Relaxed structures from a DFT study of Cu on Al's site at the Al core of the 30° Shockley partial in AlP (F-43m)

They can include metastable forms and reference structures, such as a clean host or a free molecule. Learned potentials proposed many of the starting structures, and made any amorphous part.

The defect in the dipole's cell (Al287CuP288, charge +1, net moment 1 μB), relaxed in r2SCAN:
576
Lattice="20.7067 -18.9869 0.9243 19.6401 18.9869 -0.847 0 0 15.4947" pbc="T T T"
P 12.066 9.077 -0.359
Al 14.317 9.864 -0.25
Al 27.743 9.871 -0.307
P 16.601 5.922 -0.194
P 23.324 5.914 -0.159
Al 18.842 6.704 -0.161
Al 25.55 6.707 -0.211
P 18.815 9.074 -0.184
P 25.52 9.074 -0.227
Al 21.052 9.859 -0.178
P 14.34 12.242 -0.236
P 21.053 12.231 -0.152
Al 16.589 13.03 -0.164
Al 23.285 13.017 -0.18
P 21.164 2.753 -0.073
Al 23.39 3.545 -0.09
Al 16.67 3.555 -0.124
P 16.649 15.405 -0.089
P 23.306 15.388 -0.112
Al 18.902 16.206 -0.063
Al 14.698 0.402 0.044
P 12.534 -0.445 0.127
P 19.064 -0.399 0.058
P 25.859 -0.391 0.085
Al 21.292 0.386 0.053
Al 28.105 0.431 0.12
Al 19.197 -2.767 0.168
Al 12.558 -2.819 0.27
Al 25.965 -2.762 0.254
P 28.295 -6.713 0.381
Al 10.361 -6.077 0.442
P 10.397 -3.753 0.448
P 30.563 -3.475 0.395
Al 30.536 -5.87 0.472
P 8.102 -6.761 0.565
Al 5.881 -2.796 0.674
Al 32.849 -2.711 0.741
P 5.929 -0.413 0.807
Al 3.771 0.426 0.908
P 33.005 -0.382 1.014
P 39.787 -0.405 1
Al 37.563 0.393 1.048
P 4.086 2.781 1.148
Al 6.363 3.548 1.218
P 6.419 5.92 1.323
Al 33.304 3.651 1.381
P 33.371 6.007 1.435
Al 8.68 6.679 1.501
P 9.252 -0.594 1.607
P 11.031 2.712 1.608
P 31.136 2.881 1.604
Al 28.89 6.763 1.601
P 28.873 9.12 1.614
Al 10.94 9.889 1.557
Cu 31.133 0.66 1.663
Al 13.271 3.544 1.726
P 13.216 5.915 1.652
P 26.676 5.935 1.719
Al 15.464 6.705 1.729
P 15.447 9.078 1.699
Al 24.403 9.857 1.718
P 24.397 12.226 1.741
P 17.801 2.759 1.835
Al 26.723 3.565 1.782
P 19.968 5.915 1.784
Al 22.202 6.701 1.776
P 22.171 9.071 1.757
Al 17.692 9.864 1.75
P 17.706 12.238 1.774
Al 19.947 13.027 1.793
P 24.512 2.754 1.851
Al 20.035 3.546 1.851
P 19.997 15.401 1.867
Al 22.235 16.204 1.85
P 15.728 -0.398 2.034
P 22.439 -0.407 1.994
Al 11.359 0.383 1.981
Al 17.951 0.395 1.994
Al 24.663 0.385 1.978
P 18.092 -16.219 2.096
Al 20.326 -15.417 2.067
P 20.335 -3.557 2.111
Al 15.856 -2.767 2.135
Al 22.57 -2.774 2.122
P 29.218 -0.367 2.1
P 20.393 -13.044 2.153
Al 22.634 -12.256 2.166
Al 15.954 -12.218 2.206
P 15.951 -9.854 2.239
P 22.657 -9.883 2.199
Al 18.182 -9.076 2.197
Al 24.901 -9.099 2.246
P 18.158 -6.708 2.186
P 24.896 -6.724 2.224
Al 20.392 -5.926 2.174
P 13.637 -3.57 2.229
P 27.116 -3.56 2.216
Al 13.678 -5.94 2.264
Al 27.141 -5.932 2.294
Al 9.225 -2.899 2.298
Al 29.354 -2.707 2.274
P 29.408 -9.918 2.386
Al 11.471 -9.103 2.369
P 11.457 -6.743 2.403
P 31.663 -6.707 2.433
Al 6.983 -5.981 2.513
Al 33.921 -5.941 2.615
P 6.998 -3.616 2.561
Al 7.24 0.394 2.617
P 33.969 -3.566 2.679
Al 36.233 -2.775 2.773
P 2.738 -0.407 2.853
Al 0.525 0.402 2.898
Al 34.181 0.414 2.911
P 36.405 -0.401 2.958
P 7.544 2.714 3.14
P 34.404 2.777 3.266
Al 32.242 6.755 3.388
Al 9.826 3.458 3.48
Al 30.003 3.68 3.472
P 9.819 5.852 3.466
P 29.998 6.027 3.535
P 12.065 9.075 3.516
Al 12.064 6.687 3.567
P 25.526 9.084 3.647
Al 14.315 9.866 3.625
Al 27.753 9.883 3.564
P 14.335 12.246 3.638
P 14.409 2.752 3.702
P 27.832 2.778 3.721
P 16.596 5.913 3.68
P 23.328 5.917 3.713
Al 18.839 6.701 3.713
Al 25.553 6.716 3.658
P 18.816 9.073 3.689
Al 21.055 9.862 3.696
P 21.065 12.237 3.72
Al 16.585 13.03 3.709
Al 23.3 13.029 3.693
P 21.167 2.755 3.799
Al 16.658 3.543 3.753
Al 23.389 3.548 3.777
P 16.636 15.406 3.783
P 23.355 15.407 3.759
Al 18.887 16.203 3.811
P 19.098 -0.404 3.926
Al 14.543 0.392 3.937
Al 21.316 0.388 3.919
Al 27.93 0.401 3.874
P 21.429 -16.212 4
Al 16.985 -15.413 4.044
Al 23.678 -15.417 4.016
Al 19.209 -2.771 4.04
P 12.281 -0.41 4.046
P 25.737 -0.417 3.958
P 17.045 -13.038 4.128
P 23.75 -13.045 4.106
Al 19.278 -12.248 4.097
P 19.292 -9.875 4.132
Al 21.531 -9.091 4.133
P 21.514 -6.719 4.119
Al 17.037 -5.93 4.125
Al 23.756 -5.94 4.146
P 16.984 -3.562 4.067
P 23.703 -3.569 4.081
Al 12.494 -2.775 4.149
Al 25.943 -2.781 4.114
Al 26 -12.263 4.174
P 26.032 -9.886 4.195
Al 14.83 -9.087 4.187
P 14.809 -6.722 4.184
P 12.603 -9.879 4.274
Al 28.283 -9.102 4.3
P 28.292 -6.714 4.254
Al 10.307 -5.917 4.324
Al 30.539 -5.894 4.344
P 10.259 -3.51 4.336
P 30.557 -3.498 4.259
P 8.096 -6.738 4.439
Al 5.957 -2.793 4.542
Al 32.831 -2.775 4.605
P 6.222 -0.417 4.633
Al 3.954 0.393 4.753
P 33.077 -0.395 4.889
P 39.726 -0.406 4.879
Al 37.511 0.404 4.916
P 4.118 2.762 5.012
Al 31.029 0.631 5.117
Al 6.382 3.537 5.074
Al 33.347 3.624 5.222
P 6.428 5.913 5.185
P 33.353 5.98 5.31
P 31.104 2.913 5.421
Al 8.685 6.679 5.368
Al 10.942 9.887 5.432
P 10.987 2.682 5.508
P 13.205 5.897 5.529
Al 28.879 6.766 5.481
P 28.87 9.122 5.491
Al 13.248 3.519 5.61
Al 26.709 3.571 5.641
P 26.668 5.938 5.595
Al 15.456 6.694 5.602
Al 22.202 6.7 5.648
P 15.445 9.07 5.57
P 22.17 9.069 5.63
Al 17.691 9.859 5.621
Al 24.401 9.854 5.592
P 17.708 12.235 5.642
P 24.392 12.221 5.62
P 17.805 2.758 5.705
P 24.502 2.756 5.727
Al 20.038 3.545 5.723
P 19.969 5.914 5.657
Al 19.949 13.026 5.661
P 20.003 15.401 5.728
Al 22.241 16.208 5.708
P 15.744 -0.406 5.845
Al 17.961 0.393 5.836
Al 20.315 -15.414 5.943
P 22.414 -0.411 5.885
P 29.1 -0.395 5.863
Al 24.627 0.389 5.873
P 18.076 -16.213 5.97
P 20.387 -13.042 6.027
Al 22.628 -12.25 6.041
P 20.328 -3.562 5.992
Al 15.855 -2.773 5.991
Al 22.562 -2.779 6
Al 15.944 -12.233 6.078
P 15.942 -9.866 6.118
P 22.655 -9.878 6.073
Al 18.176 -9.084 6.074
Al 24.901 -9.097 6.122
P 18.152 -6.715 6.066
P 24.896 -6.721 6.098
Al 13.681 -5.948 6.12
Al 20.387 -5.932 6.051
P 13.638 -3.579 6.06
P 27.11 -3.555 6.088
Al 29.359 -2.761 6.137
Al 11.24 0.373 6.066
Al 11.469 -9.109 6.209
P 11.458 -6.751 6.208
Al 27.143 -5.934 6.169
P 29.41 -9.918 6.257
P 31.665 -6.707 6.311
Al 6.978 -5.991 6.399
Al 9.198 -2.894 6.4
Al 33.92 -5.935 6.49
P 6.976 -3.631 6.474
P 33.96 -3.548 6.565
Al 36.234 -2.779 6.65
P 2.762 -0.399 6.655
Al 0.542 0.403 6.721
Al 7.119 0.415 6.705
P 36.376 -0.4 6.844
Al 34.169 0.444 6.903
P 7.505 2.75 7.035
P 9.208 -0.585 7.079
P 34.381 2.798 7.159
P 9.812 5.866 7.341
Al 32.239 6.763 7.266
Al 9.803 3.477 7.368
Al 29.989 3.633 7.402
P 30.006 5.989 7.397
Al 12.062 6.689 7.441
P 12.067 9.076 7.389
Al 27.742 9.871 7.44
Al 25.545 6.708 7.537
P 25.518 9.074 7.523
Al 14.318 9.864 7.494
P 14.341 12.245 7.505
P 14.434 2.755 7.572
P 27.815 2.786 7.591
Al 16.671 3.554 7.624
P 16.602 5.92 7.553
P 23.321 5.914 7.59
Al 18.843 6.703 7.586
P 18.815 9.073 7.563
Al 21.053 9.858 7.569
P 21.054 12.23 7.594
Al 16.593 13.028 7.579
Al 23.285 13.017 7.567
P 16.653 15.404 7.65
P 23.307 15.388 7.634
P 21.161 2.752 7.676
Al 23.384 3.546 7.658
Al 18.906 16.206 7.68
P 19.058 -0.402 7.808
P 25.775 -0.408 7.818
Al 14.699 0.401 7.792
Al 21.284 0.385 7.803
Al 27.971 0.436 7.773
P 21.437 -16.213 7.862
Al 16.982 -15.41 7.922
Al 23.687 -15.418 7.875
P 16.964 -3.557 7.943
Al 19.194 -2.77 7.916
P 12.536 -0.445 7.875
P 17.04 -13.039 8.004
P 23.753 -13.046 7.971
Al 26.006 -12.272 8.042
Al 19.276 -12.249 7.972
P 19.292 -9.877 8.006
Al 21.531 -9.091 8.008
P 21.517 -6.72 7.993
Al 17.024 -5.928 8
Al 23.758 -5.937 8.021
P 23.707 -3.565 7.954
Al 12.558 -2.82 8.018
Al 25.946 -2.777 7.994
P 12.583 -9.86 8.147
P 26.034 -9.892 8.067
Al 14.819 -9.083 8.062
P 14.792 -6.715 8.061
P 28.293 -6.715 8.129
P 30.554 -3.487 8.14
Al 28.284 -9.105 8.173
Al 10.36 -6.078 8.19
Al 30.538 -5.892 8.22
P 10.398 -3.753 8.196
P 8.102 -6.762 8.313
Al 5.882 -2.796 8.42
Al 32.831 -2.754 8.508
P 5.93 -0.413 8.552
P 39.783 -0.403 8.735
Al 3.772 0.427 8.65
P 33.02 -0.374 8.832
Al 37.562 0.401 8.775
P 4.087 2.781 8.894
Al 6.364 3.549 8.965
Al 33.337 3.638 9.136
P 6.42 5.92 9.07
P 33.355 5.99 9.186
Al 8.681 6.679 9.249
P 31.101 2.932 9.343
Al 28.883 6.76 9.348
Al 10.942 9.886 9.306
P 9.252 -0.594 9.355
P 11.031 2.712 9.355
P 13.216 5.915 9.4
P 15.448 9.077 9.443
P 28.872 9.116 9.359
Al 13.272 3.544 9.473
Al 26.717 3.567 9.544
P 19.968 5.914 9.533
P 26.673 5.933 9.469
Al 15.465 6.704 9.475
Al 22.201 6.701 9.527
P 22.171 9.071 9.505
Al 17.693 9.863 9.496
Al 24.402 9.857 9.468
P 17.707 12.237 9.518
P 24.396 12.226 9.49
Al 19.948 13.027 9.538
P 17.802 2.758 9.584
P 24.509 2.755 9.602
Al 20.036 3.545 9.603
P 19.999 15.401 9.61
Al 22.237 16.204 9.595
P 22.428 -0.41 9.747
P 29.05 -0.411 9.743
Al 11.359 0.383 9.728
Al 17.953 0.394 9.746
Al 24.645 0.388 9.74
P 18.085 -16.215 9.838
Al 20.325 -15.416 9.811
P 15.729 -0.399 9.784
Al 31.113 0.647 9.758
P 20.39 -13.044 9.899
Al 22.633 -12.257 9.913
P 22.656 -9.883 9.946
Al 18.177 -9.082 9.945
P 18.154 -6.713 9.934
Al 20.388 -5.93 9.922
P 20.331 -3.561 9.86
Al 15.856 -2.768 9.883
Al 22.565 -2.777 9.873
Al 15.947 -12.228 9.955
P 15.944 -9.864 9.987
Al 24.901 -9.1 9.994
P 24.894 -6.724 9.972
Al 13.678 -5.942 10.012
Al 27.14 -5.938 10.045
P 13.637 -3.571 9.976
P 27.102 -3.561 9.965
Al 9.224 -2.898 10.046
Al 29.346 -2.765 10.024
P 29.409 -9.917 10.134
Al 11.471 -9.107 10.116
P 11.456 -6.746 10.15
P 31.667 -6.707 10.183
Al 6.981 -5.98 10.26
P 6.997 -3.615 10.309
Al 33.928 -5.948 10.361
P 33.981 -3.568 10.429
Al 7.239 0.394 10.364
Al 36.254 -2.789 10.521
P 2.742 -0.406 10.594
Al 0.531 0.405 10.635
P 36.464 -0.417 10.702
Al 34.272 0.401 10.759
P 7.543 2.714 10.887
P 34.406 2.775 11.031
Al 32.246 6.755 11.15
Al 9.826 3.457 11.228
P 9.819 5.851 11.213
Al 30.006 3.696 11.309
P 29.999 6.034 11.28
Al 12.064 6.686 11.315
P 12.066 9.074 11.264
Al 27.752 9.883 11.311
P 14.409 2.752 11.449
P 16.595 5.914 11.428
Al 25.555 6.714 11.413
P 18.815 9.074 11.437
P 25.527 9.082 11.395
Al 14.317 9.861 11.37
Al 21.054 9.863 11.444
P 14.339 12.239 11.383
Al 23.299 13.03 11.44
P 27.843 2.772 11.475
Al 16.658 3.543 11.501
Al 23.395 3.547 11.537
P 23.329 5.916 11.463
Al 18.838 6.702 11.461
P 21.064 12.238 11.467
Al 16.588 13.024 11.457
P 16.645 15.398 11.534
P 23.353 15.408 11.507
P 21.171 2.755 11.55
Al 18.893 16.201 11.558
P 21.429 -16.21 11.743
P 19.103 -0.403 11.678
P 25.752 -0.413 11.706
Al 14.542 0.392 11.685
Al 21.323 0.389 11.68
Al 27.948 0.401 11.686
Al 16.993 -15.41 11.796
Al 23.679 -15.415 11.761
Al 19.279 -12.247 11.845
P 16.985 -3.562 11.815
P 23.705 -3.566 11.83
Al 19.21 -2.771 11.791
P 12.281 -0.41 11.794
P 17.044 -13.037 11.877
P 23.751 -13.044 11.853
Al 26.001 -12.261 11.922
P 19.292 -9.875 11.879
P 26.034 -9.883 11.943
Al 14.831 -9.087 11.937
Al 21.531 -9.09 11.88
P 14.81 -6.722 11.932
P 21.515 -6.718 11.866
Al 17.037 -5.93 11.874
Al 23.757 -5.938 11.897
Al 12.494 -2.775 11.896
Al 25.945 -2.779 11.877
P 12.604 -9.88 12.022
Al 28.285 -9.099 12.048
P 28.297 -6.709 12.003
P 30.57 -3.481 12.009
Al 10.307 -5.917 12.07
Al 30.544 -5.887 12.094
P 10.258 -3.51 12.083
P 8.096 -6.738 12.185
Al 5.955 -2.792 12.29
Al 32.862 -2.776 12.369
P 6.22 -0.416 12.38
Al 3.952 0.394 12.5
P 39.756 -0.409 12.622
P 33.17 -0.418 12.689
Al 37.552 0.405 12.673
Al 31.109 0.648 12.764
P 4.117 2.763 12.759
Al 6.381 3.537 12.821
P 6.428 5.913 12.932
Al 33.36 3.63 13.008
P 33.363 5.988 13.066
Al 8.684 6.68 13.115
P 31.131 2.927 13.211
Al 28.882 6.771 13.238
P 28.87 9.126 13.235
Al 10.941 9.892 13.179
P 10.986 2.682 13.255
P 13.204 5.896 13.277
P 26.675 5.93 13.343
Al 15.456 6.695 13.35
P 15.444 9.07 13.318
Al 24.401 9.855 13.34
Al 13.247 3.519 13.357
Al 26.732 3.56 13.418
P 19.969 5.915 13.404
Al 22.202 6.701 13.397
P 22.17 9.07 13.377
Al 17.69 9.86 13.37
P 17.707 12.234 13.393
P 24.391 12.222 13.367
Al 19.948 13.027 13.41
P 17.805 2.76 13.453
P 24.518 2.754 13.48
Al 20.039 3.547 13.472
P 20.002 15.401 13.48
Al 22.239 16.209 13.457
P 15.745 -0.404 13.592
P 22.443 -0.405 13.639
P 29.173 -0.363 13.616
Al 17.962 0.394 13.585
Al 24.669 0.388 13.648
P 18.084 -16.21 13.719
Al 20.32 -15.412 13.69
P 20.335 -3.557 13.741
Al 15.856 -2.772 13.739
P 20.391 -13.04 13.774
Al 15.951 -12.226 13.833
Al 22.631 -12.247 13.788
P 22.658 -9.874 13.82
Al 18.18 -9.08 13.823
P 18.156 -6.71 13.814
P 24.903 -6.715 13.845
Al 20.391 -5.928 13.799
P 13.639 -3.578 13.807
P 27.126 -3.543 13.837
Al 22.569 -2.774 13.752
Al 11.238 0.373 13.813
P 15.947 -9.861 13.867
Al 24.904 -9.092 13.87
Al 13.682 -5.946 13.868
Al 27.149 -5.923 13.919
Al 29.376 -2.73 13.898
P 29.409 -9.917 14.005
Al 11.47 -9.106 13.958
P 11.459 -6.748 13.954
P 31.664 -6.704 14.06
Al 6.978 -5.991 14.146
Al 9.197 -2.893 14.147
Al 33.925 -5.945 14.237
P 6.975 -3.63 14.221
P 33.976 -3.573 14.313
Al 36.24 -2.778 14.401
P 2.765 -0.4 14.406
Al 0.546 0.403 14.478
Al 7.116 0.415 14.453
P 36.44 -0.407 14.587
Al 34.231 0.416 14.707
P 9.206 -0.584 14.826
P 7.504 2.75 14.783
P 34.404 2.79 14.922
Al 32.242 6.774 15.022
Al 9.801 3.477 15.115
P 9.811 5.865 15.088
P 30.012 6.004 15.144
Al 30.038 3.644 15.22
Al 12.061 6.69 15.188
P 14.433 2.756 15.319
P 27.854 2.781 15.351
P 21.438 -16.212 15.611
Al 23.687 -15.418 15.623
Al 16.986 -15.409 15.677
P 23.754 -13.046 15.718
Al 19.282 -12.245 15.72
P 21.524 -6.714 15.74
Al 17.027 -5.923 15.748
P 16.967 -3.553 15.69
P 23.722 -3.556 15.701
P 17.051 -13.035 15.753
Al 26.007 -12.271 15.789
P 19.299 -9.873 15.753
P 26.035 -9.891 15.814
Al 14.823 -9.076 15.811
Al 21.536 -9.086 15.755
P 14.795 -6.709 15.808
Al 23.765 -5.929 15.769
P 12.587 -9.849 15.894
Al 28.285 -9.101 15.92
